Calculated properties

* a bilayer of SnSSe (S-Sn-Se from the bottom) in AbC CbA stacking, sites lettered from the bottom, anions in capitals: HSE06-D3(BJ) on r2SCAN+rVV10 geometries (remark: not checked against measurements; sensitive to the layer spacing, which this method didn't relax) energy measured from that of the AbC AcB stacking sequence 121.49 meV per unit cell
* an antiparallel bilayer of CdI2-type CaCl2 midway between AbC AcB and AbC BaC stacking, sites lettered from the bottom, anions in capitals: rev-vdW-DF2 (remark: not checked against measurements) energy measured from that of the AbC AcB stacking sequence 15.52 meV per unit cell, van der Waals gap (distance between facing atomic planes) 3.092 Å
* antiparallel bilayer of MgCl2 on SnS2 with its upper layer shifted 1/6 of the cell's long diagonal from AbC CbA stacking, commensurate cell strained to a common lattice, A/B/C lettering from the lowest plane up, upper case for anions, AbC AcB at a shift of 1/3: r2SCAN+rVV10 (remark: not checked against measurements) energy measured from that of the AbC AcB stacking sequence 33.70 meV per unit cell, van der Waals gap (distance between facing atomic planes) 3.490 Å, Δφ (electrostatic potential in vacuum, above minus below) 51.6 mV
* bilayer of HfSSe (Se-Hf-S from the bottom) on HfSSe (S-Hf-Se from the bottom) midway between AbC AcB and AbC BaC stacking, registry given bottom first, anions in caps: r2SCAN+rVV10 (remark: not checked against measurements) energy measured from that of the AbC AcB stacking sequence 12.86 meV per unit cell, van der Waals gap (distance between facing atomic planes) 3.298 Å
* an antiparallel bilayer of CdI2-type ZnCl2 on HfS2 in AbC CbA stacking, sites lettered from the bottom, anions in capitals, strained to a common lattice: HSE06-D3(BJ) on r2SCAN+rVV10 geometries (remark: not checked against measurements; sensitive to the layer spacing, which this method didn't relax) energy measured from that of the AbC AcB stacking sequence 76.03 meV per unit cell
* SnSSe/ZrS2 van der Waals bilayer in AbC CbA stacking, upper SnSSe layer with S facing ZrS2, Se facing vacuum and Sn in between, stacking sequence read from the bottom up, capital letters denote anions, lattice-matched by strain: HSE06-D3(BJ) on r2SCAN+rVV10 geometries (remark: not checked against measurements; sensitive to the layer spacing, which this method didn't relax) energy measured from that of the AbC AcB stacking sequence 114.01 meV per unit cell
* a bilayer of PtSSe (S-Pt-Se from the bottom) on PtSe2 with its upper layer shifted 7/12 of the cell's long diagonal from AbC CbA stacking, sites lettered from the bottom, anions in capitals, strained to a common lattice, AbC AcB is at 1/3: r2SCAN+rVV10 (remark: not checked against measurements) energy measured from that of the AbC AcB stacking sequence 6.45 meV per unit cell, van der Waals gap (distance between facing atomic planes) 2.949 Å, Δφ (electrostatic potential in vacuum, above minus below) 470.2 mV
* ZrSe2 under ZrSSe (Se-Zr-S from the bottom), AbC BaC-stacked bilayer, stacking sequence read from the bottom up, capital letters denote anions, lattice-matched by strain: optB86b-vdW (remark: not checked against measurements; sensitive to the choice of valence shells) energy measured from that of the AbC AcB stacking sequence 2.30 meV per unit cell, van der Waals gap (distance between facing atomic planes) 3.078 Å